- V_O–2H complex near the Al2O3/Ga-terminated GaAs(001) interface, 0.1 Å into the amorphous Al2O3 from interface 1, the upper cation-terminated (001) face of GaAs against Al2O3: HSE06 (remark: one site in one model) net spin moment (charge state +2) 0.00 μB
- gas-phase protolysis Pt(CH3O)(CH3)2Cp + CH3OH → Pt(CH3O)2(CH3)Cp + CH4: ωB97M-V//ωB97X-D3(BJ) (remark: this method missed its lab check on transition metals' reaction enthalpies) reaction enthalpy at 298 K 33.6 kJ/mol, Gibbs energy of reaction at 100 °C and 1 bar 47.0 kJ/mol, Gibbs energy of reaction at 200 °C and 1 bar 50.6 kJ/mol, Gibbs energy of reaction at 300 °C and 1 bar 54.2 kJ/mol, Gibbs energy of reaction at 400 °C and 1 bar 57.8 kJ/mol
- β-Ga2O3 (space group C2/m), vacancy of Ga next to interstitial H, on the Ga site with 4 O neighbours at a mean 1.84 Å, net spin 1 μB at charge -1 and 0 μB at charge -2, in a metastable form at charge -2: r2SCAN (remark: such values missed their lab check) relaxation energy (charge -1, from the geometry of charge -2) 0.90 eV, Huang Rhys factor (charge -1, from the geometry of charge -2) 21, effective phonon energy (charge -1, along the -1/-2 configuration coordinate) 34 meV, relaxation energy (charge -2, from the geometry of charge -1) 1.16 eV, Huang Rhys factor (charge -2, from the geometry of charge -1) 26, effective phonon energy (charge -2, along the -1/-2 configuration coordinate) 39 meV
- [Ta(C6H5O3)(OH)4]⁰(aq), distorted octahedral, singlet, ligand bound by 1 carbonyl O and 1 phenolic O; ligand, in any protonation state: maltolate: B3LYP-D4/C-PCM with no outer waters bond length from Ta to the ligand's phenolic O 2.069 Å, bond length from Ta to the ligand's carbonyl O 2.210 Å, shortest bond length from Ta to hydroxide 1.921 Å, longest bond length from Ta to hydroxide 1.971 Å
- bare molybdenum (110) substrate, band of the C-H stretch of CH3 bonded to Mo and Si (the 2nd highest in wavenumber of 3 such; one mode per cell) at the reacting site after the step SiHMe3 → SiMe3* + H*, supercell cross-section 1.1 nm²: r2SCAN+rVV10 (remark: not checked against measurements; the product may have lower forms) infrared intensity (per cell, field normal to the surface) 0.7 km/mol
- hexacoordinate site on the (01-12) face of GaF3, reaction GaBr* + 2 F* → Ga vacancy + GaF2Br(g) at a top Ga atom (originally bonded to 6 F), 2.01 nm^2 surface supercell: ωB97M-V//r2SCAN+rVV10 (remark: not checked against measurements) desorption energy of the etch product 4.19 eV
- monoclinic hafnium(IV) oxide, V_O–Sr_Hf pair, charge -1, spin 1/2, on the O site with 3 Hf at a mean 2.08 Å, about C1 symmetry, nucleus: Sr with 6 O at 2.27 to 2.54 Å, part of the defect, 3.74 Å from the atom with the most spin: DD-PBE0 on HSE06 geometries (remark: the isotropic part lacks core polarization) isotropic ⁸⁷Sr hyperfine coupling a -61.7 MHz, axial ⁸⁷Sr hyperfine coupling b (A∥ = a + 2b) -6.82 MHz
- AlN (aluminium nitride) (space group #216), beryllium replacing aluminum at the intrinsic stacking fault on the (111) plane, q = -1, with respect to the same defect in the bulk on the polar fault's low-energy side: HSE06 on r2SCAN geometries (VASP) (remark: not checked against measurements; uncertain by about 0.02 eV from the potential step across the fault) site energy (0.3 Å from the fault's middle towards the cation face, in hexagonal stacking) 0.234 eV, site energy (2.2 Å from the fault's middle towards the anion face, in hexagonal stacking) 0.018 eV, site energy (4.7 Å from the fault's middle towards the anion face, in cubic stacking) 0.000 eV
- SiH3CH3* → SiH2CH3* + H* step on Si-terminated NiSi2(111) at a CH2CHCH2 precoverage of 5.2 nm⁻², cell cross-section 1.15 nm^2: harmonic transition-state theory on rev-vdW-DF2 (remark: this method missed its lab check on clean surfaces' barriers; the layer has a lower arrangement that the search missed; the surface itself rearranges; the search may have missed a lower arrangement of the layer) log10 of the reaction probability per collision from the gas (300 °C, if the layer doesn't block it) -13.4
- gaseous RhCp(CO)(PMe3), name: carbonyl(cyclopentadienyl)(trimethylphosphine)rhodium: G0W0@ωB97X-D3(BJ)//ωB97X-D3(BJ) (remark: not checked against measurements) binding energy of occupied level 25 (counted from the highest, with levels of like energy grouped) 22.7 eV, binding energy of occupied level 26 (counted from the highest, with levels of like energy grouped) 24.6 eV, binding energy of occupied level 27 (counted from the highest, with levels of like energy grouped) 26.6 eV, binding energy of occupied level 28 (counted from the highest, with levels of like energy grouped) 33.1 eV
- Ti substituting for Ru at the Σ7 (321)[-111] symmetric tilt grain boundary in CsCl-type RuAl, substituting for Ru 1.4 Å from the boundary plane, one solute atom per 1.00 nm²: r2SCAN (remark: not checked against measurements) segregation energy from a substitutional site in bulk RuAl (negative if bound) -0.61 eV
- interstitial H in amorphous In-Ta oxide (In:Ta = 5:1), mean over sites, Fermi level at the conduction band minimum, against ½H2: r2SCAN (remark: a learned potential made the glass; not checked against measurements; single trapped electrons weren't searched, and may be lower in hybrids; some of its traps are shallow in r2SCAN, and may ionise in a larger cell) formation energy (charge -1) 0.64 eV
- amorphous In-Ga-Zn oxide (In:Ga:Zn = 5:1:3), In atom (neighbours O at 2.14, 2.21, 2.21, 2.22, 2.22 and 2.46 Å; nearest metal Zn at 3.05 Å), defect-free, quenched sample 5: LAK ΔSCF on r2SCAN geometries (remark: not checked against measurements; a learned potential made the glass) core-level In 3d binding-energy shift (relative to its element's mean in the defect-free film) 0.16 eV
- fluorinated α-Al2O3(0001) with 10.2 F/nm², reaction Al(dmae)3* → Al vacancy + Al(dmae)3(g) (dmae = 2-dimethylaminoethoxide) at a top Al atom (originally bonded to 3 F and 3 O), with surface reconstruction, 1.37 nm² surface cell: HSE06-D3(BJ)//r2SCAN+rVV10 (remark: not checked against measurements; the surface has many rebuilt forms, and lower ones may exist) desorption energy of the etch product 7.44 eV
- a-InGaZnO (In:Ga:Zn = 2:1:1), H atom (neighbours In at 1.87 Å (which has 5 O), In at 1.94 Å (4 O); nearest O at 2.62 and 2.74 Å) at an O vacancy with one H 2.2 Å away (charge -1; as H on metal; the missing O was bonded to 1 In and 2 Ga; the metals nearest to the vacant site are Ga at 1.0 Å, Ga at 1.8 Å, In at 2.7 Å, In at 3.0 Å and Zn at 3.4 Å): HSE06 on r2SCAN geometries (remark: such values missed their lab check, which had only other elements; a learned potential made the glass; metals trap two of the electrons, and in HSE06 such forms are almost never as stable as charge +1) quadrupole coupling C_Q of ²H 0.063 MHz, field-gradient asymmetry η 0.15
- cubic yttrium sesquioxide, Bi_Y, Y site with 6 O ligands, mean bond length 2.28 Å, net spin moment 1 μB when the charge is -1 and 0 μB when it is -2, metastable geometry at charge -1: HISS (remark: one charge is never the lowest (negative U); such barriers missed their lab check, and real ones can be far lower) classical capture barrier from the configuration-coordinate curves (electron capture at charge -1) 0.00 eV, Marcus capture barrier (electron capture at charge -1) 0.01 eV